Calculated properties

Compound & Method & Remark & Result \\
\hline
substitutional O on one S site with an adjacent S vacancy on the opposite side of free-standing monolayer 2H-MoS$_{2}$ & hybrid DFT (HSE06) & a lower bound, as the guest's own compounds aren't counted; not checked against measurements & defect formation energy in the neutral charge state, Mo-rich limit, O$_{2}$ gas as the O reservoir -1.10 eV; defect formation energy in the neutral charge state, S-rich limit, O$_{2}$ gas as the O reservoir 1.82 eV \\
Re_W in free-standing monolayer 2H-WSe$_{2}$ under 2% biaxial tensile strain & hybrid DFT (HSE06) & a hybrid suits the metal reservoir poorly; not checked against measurements & formation energy for charge state q = 0, with μ_Re from hexagonal close-packed Re and μ_W from body-centered cubic W 1.44 eV \\
Se substituting for N in free-standing single-layer h-BN & r²SCAN+rVV10 & depends on the cell's size; a lower bound, as the guest's own compounds aren't counted; not checked against measurements & neutral defect formation energy under B-rich conditions, with μ_Se referenced to solid Se 3.06 eV; neutral defect formation energy under N-rich conditions, with μ_Se referenced to solid Se 5.75 eV \\
Al_Se in free-standing monolayer 2H-MoSe$_{2}$ & hybrid DFT (HSE06) & not checked against measurements & formation energy when neutral (from fcc Al and solid Se) 3.30 eV \\
Ru on S's site in free-standing monolayer 2H-WS2 & r²SCAN+rVV10 & a lower bound, as the guest's own compounds aren't counted; not checked against measurements & E$_{form}$ (neutral, W-rich, hcp Ru reservoir) 3.63 eV; E$_{form}$ (neutral, S-rich, hcp Ru reservoir) 4.90 eV \\